Relaxed structures from a DFT study of the reaction SiH2* → SiH* + H* (decomposition of an adsorbed fragment; the group's H moves to a surface Ge atom that is bonded to its site) bridging neighbouring atoms of two dimers in one row (Ge and Ge) on otherwise clean Ge(001)-2×1, strained by −3.0% in its plane

They can include metastable forms and reference structures, such as a clean host or a free molecule. Learned potentials proposed many of the starting structures, and made any amorphous part.

A slab (Ge112H34Si), relaxed in r2SCAN+rVV10 with the first 64 atoms held:
147
Lattice="15.5209 0 0 0 15.5209 0 0 0 25" pbc="T T F"
H 1.94 0.792 6
H 5.82 0.792 6
H 9.701 0.792 6
H 13.581 0.792 6
H 1.94 3.088 6
H 5.82 3.088 6
H 9.701 3.088 6
H 13.581 3.088 6
H 1.94 4.672 6
H 5.82 4.672 6
H 9.701 4.672 6
H 13.581 4.672 6
H 1.94 6.968 6
H 5.82 6.968 6
H 9.701 6.968 6
H 13.581 6.968 6
H 1.94 8.552 6
H 5.82 8.552 6
H 9.701 8.552 6
H 13.581 8.552 6
H 1.94 10.849 6
H 5.82 10.849 6
H 9.701 10.849 6
H 13.581 10.849 6
H 1.94 12.433 6
H 5.82 12.433 6
H 9.701 12.433 6
H 13.581 12.433 6
H 1.94 14.729 6
H 5.82 14.729 6
H 9.701 14.729 6
H 13.581 14.729 6
Ge 1.94 1.94 7.026
Ge 5.82 1.94 7.026
Ge 9.701 1.94 7.026
Ge 13.581 1.94 7.026
Ge 1.94 5.82 7.026
Ge 5.82 5.82 7.026
Ge 9.701 5.82 7.026
Ge 13.581 5.82 7.026
Ge 1.94 9.701 7.026
Ge 5.82 9.701 7.026
Ge 9.701 9.701 7.026
Ge 13.581 9.701 7.026
Ge 1.94 13.581 7.026
Ge 5.82 13.581 7.026
Ge 9.701 13.581 7.026
Ge 13.581 13.581 7.026
Ge 0 1.94 8.47
Ge 3.88 1.94 8.47
Ge 7.76 1.94 8.47
Ge 11.641 1.94 8.47
Ge 0 5.82 8.47
Ge 3.88 5.82 8.47
Ge 7.76 5.82 8.47
Ge 11.641 5.82 8.47
Ge 0 9.701 8.47
Ge 3.88 9.701 8.47
Ge 7.76 9.701 8.47
Ge 11.641 9.701 8.47
Ge 0 13.581 8.47
Ge 3.88 13.581 8.47
Ge 7.76 13.581 8.47
Ge 11.641 13.581 8.47
Ge 7.712 -0.001 9.924
Ge 15.462 0 9.914
Ge 3.93 3.882 9.917
Ge 7.741 3.881 9.906
Ge 11.681 3.884 9.924
Ge 15.494 3.881 9.906
Ge 3.882 7.754 9.896
Ge 7.725 7.762 9.911
Ge 11.671 7.752 9.902
Ge 15.466 7.76 9.914
Ge 3.926 11.648 9.903
Ge 7.75 11.642 9.904
Ge 11.706 11.647 9.909
Ge 15.507 11.642 9.904
Ge 3.903 15.518 9.915
Ge 11.644 15.517 9.915
Ge 1.919 0.001 11.274
Ge 1.949 3.881 11.272
Ge 9.698 3.893 11.292
Ge 9.702 7.745 11.274
Ge 1.921 7.761 11.278
Ge 1.96 11.645 11.272
Ge 9.728 11.671 11.264
Ge 9.677 15.498 11.309
Ge 13.547 0 11.434
Ge 5.85 3.871 11.437
Ge 13.601 3.883 11.44
Ge 5.789 7.747 11.395
Ge 13.56 7.756 11.441
Ge 13.619 11.645 11.432
Ge 5.838 11.666 11.408
Ge 5.803 15.512 11.453
Ge 9.901 9.715 12.626
Ge 1.937 1.943 12.695
Ge 9.705 1.943 12.7
Ge 1.923 5.818 12.699
Ge 9.695 5.827 12.729
Ge 1.975 9.705 12.696
Ge 1.929 13.582 12.701
Ge 5.773 9.7 12.833
Ge 9.662 13.562 12.753
Ge 5.82 1.938 12.934
Ge 13.571 1.94 12.921
Ge 5.783 5.829 12.907
Ge 13.556 5.815 12.933
Ge 13.613 9.706 12.913
Ge 13.561 13.584 12.919
Ge 5.831 13.568 12.951
Ge 7.905 9.683 13.972
Ge 0.063 1.807 14.299
Ge 7.839 1.783 14.306
Ge 3.804 2.08 14.305
Ge 11.566 2.07 14.317
Ge 3.791 5.68 14.305
Ge 11.535 5.715 14.308
Ge 7.78 5.849 14.324
Ge 0.052 5.965 14.308
Ge 0.099 9.572 14.29
Ge 3.841 9.843 14.318
Ge 11.63 9.844 14.316
Ge 3.804 13.445 14.301
Ge 11.566 13.416 14.315
Ge 0.052 13.723 14.303
Ge 7.826 13.65 14.383
Ge 2.893 0 15.123
Ge 0.968 3.886 15.122
Ge 2.906 7.767 15.12
Ge 0.984 11.653 15.121
Ge 10.66 15.5 15.122
Ge 8.796 3.824 15.192
Ge 8.683 11.584 15.443
Ge 8.594 7.828 15.521
Ge 11.08 7.79 15.478
Ge 0.525 0.005 15.97
Ge 3.338 3.879 15.979
Ge 11.169 3.893 15.985
Ge 0.54 7.774 15.97
Ge 11.175 11.613 15.998
Ge 3.358 11.652 15.98
Ge 8.3 15.509 15.991
H 6.081 9.656 16.383
Si 7.579 9.739 16.516
H 11.526 7.786 16.951

A slab (Ge112H34Si), relaxed in r2SCAN+rVV10 with the first 64 atoms held:
147
Lattice="15.5209 0 0 0 15.5209 0 0 0 25" pbc="T T F"
H 1.94 0.792 6
H 5.82 0.792 6
H 9.701 0.792 6
H 13.581 0.792 6
H 1.94 3.088 6
H 5.82 3.088 6
H 9.701 3.088 6
H 13.581 3.088 6
H 1.94 4.672 6
H 5.82 4.672 6
H 9.701 4.672 6
H 13.581 4.672 6
H 1.94 6.968 6
H 5.82 6.968 6
H 9.701 6.968 6
H 13.581 6.968 6
H 1.94 8.552 6
H 5.82 8.552 6
H 9.701 8.552 6
H 13.581 8.552 6
H 1.94 10.849 6
H 5.82 10.849 6
H 9.701 10.849 6
H 13.581 10.849 6
H 1.94 12.433 6
H 5.82 12.433 6
H 9.701 12.433 6
H 13.581 12.433 6
H 1.94 14.729 6
H 5.82 14.729 6
H 9.701 14.729 6
H 13.581 14.729 6
Ge 1.94 1.94 7.026
Ge 5.82 1.94 7.026
Ge 9.701 1.94 7.026
Ge 13.581 1.94 7.026
Ge 1.94 5.82 7.026
Ge 5.82 5.82 7.026
Ge 9.701 5.82 7.026
Ge 13.581 5.82 7.026
Ge 1.94 9.701 7.026
Ge 5.82 9.701 7.026
Ge 9.701 9.701 7.026
Ge 13.581 9.701 7.026
Ge 1.94 13.581 7.026
Ge 5.82 13.581 7.026
Ge 9.701 13.581 7.026
Ge 13.581 13.581 7.026
Ge 0 1.94 8.47
Ge 3.88 1.94 8.47
Ge 7.76 1.94 8.47
Ge 11.641 1.94 8.47
Ge 0 5.82 8.47
Ge 3.88 5.82 8.47
Ge 7.76 5.82 8.47
Ge 11.641 5.82 8.47
Ge 0 9.701 8.47
Ge 3.88 9.701 8.47
Ge 7.76 9.701 8.47
Ge 11.641 9.701 8.47
Ge 0 13.581 8.47
Ge 3.88 13.581 8.47
Ge 7.76 13.581 8.47
Ge 11.641 13.581 8.47
Ge 3.904 -0.001 9.913
Ge 7.711 0 9.919
Ge 15.47 0.002 9.911
Ge 3.935 3.883 9.919
Ge 7.753 3.88 9.913
Ge 11.679 3.885 9.928
Ge 15.491 3.882 9.911
Ge 3.88 7.754 9.898
Ge 7.715 7.761 9.904
Ge 11.668 7.752 9.907
Ge 15.464 7.759 9.912
Ge 3.923 11.648 9.902
Ge 7.75 11.639 9.907
Ge 11.698 11.646 9.906
Ge 15.505 11.641 9.905
Ge 11.653 15.516 9.909
Ge 1.924 0.004 11.274
Ge 1.952 3.883 11.27
Ge 9.707 3.895 11.316
Ge 9.684 7.712 11.264
Ge 1.916 7.76 11.278
Ge 1.957 11.645 11.273
Ge 9.728 11.638 11.273
Ge 9.683 15.496 11.29
Ge 5.803 0.005 11.449
Ge 13.556 0.011 11.427
Ge 5.857 3.882 11.439
Ge 13.596 3.896 11.448
Ge 5.788 7.746 11.396
Ge 13.565 7.747 11.441
Ge 13.608 11.636 11.429
Ge 5.835 11.665 11.407
Ge 9.896 9.664 12.626
Ge 1.942 1.945 12.695
Ge 9.711 1.921 12.7
Ge 1.923 5.818 12.701
Ge 1.972 9.705 12.697
Ge 1.93 13.584 12.698
Ge 9.653 13.556 12.72
Ge 9.705 5.828 12.765
Ge 5.771 9.698 12.833
Ge 5.827 1.95 12.935
Ge 13.58 1.944 12.921
Ge 5.802 5.836 12.919
Ge 13.611 9.701 12.911
Ge 5.818 13.579 12.936
Ge 13.594 13.586 12.897
Ge 13.526 5.82 12.957
Ge 7.902 9.728 13.974
Ge 0.071 1.813 14.299
Ge 7.851 1.83 14.304
Ge 3.81 2.088 14.306
Ge 11.578 2.102 14.32
Ge 3.797 5.686 14.301
Ge 0.045 5.967 14.302
Ge 11.63 9.536 14.311
Ge 0.095 9.569 14.292
Ge 3.838 9.842 14.318
Ge 3.802 13.45 14.3
Ge 11.571 13.552 14.254
Ge 0.063 13.726 14.311
Ge 7.82 13.714 14.346
Ge 7.78 5.911 14.376
Ge 11.524 5.867 14.366
Ge 2.899 0.009 15.122
Ge 0.972 3.896 15.122
Ge 2.903 7.766 15.122
Ge 0.985 11.648 15.122
Ge 10.621 0.053 15.16
Ge 8.82 3.88 15.184
Ge 8.762 7.868 15.5
Ge 8.501 11.624 15.477
Ge 10.982 11.556 15.497
Ge 11.182 3.947 15.949
Ge 0.533 0.013 15.973
Ge 8.253 0.021 16
Ge 3.343 3.887 15.978
Ge 11.261 7.748 15.984
Ge 0.535 7.769 15.971
Ge 3.359 11.654 15.977
H 6.079 9.663 16.379
Si 7.579 9.681 16.521
H 11.481 11.622 16.95
